DFT results

## DyAsS (Pnma)
DFT (r2SCAN) results
remark: 4f moments left out
net magnetic moment μ: 0.0 μ_B/atom